| formula | symmetry | case | method | remark | dislocation binding energy for a Fermi level 0.19 eV above the valence band maximum, positive if attractive [eV] | dislocation binding energy for a Fermi level 0.8 eV above the valence band maximum, positive if attractive [eV] |
|---|---|---|---|---|---|---|
| cubic elemental silicon | Fd-3m, cubic | magnesium interstitial at the extrinsic Frank partial, Burgers vector 1/3⟨111⟩, line along ⟨110⟩, fault plane (111), core structure: 5/7 ring, with every atom fourfold, one defect per 15.4 Å of line | HSE06 on r²SCAN geometries | the same calculation in r2SCAN missed its lab check | 0.74 | 1.23 |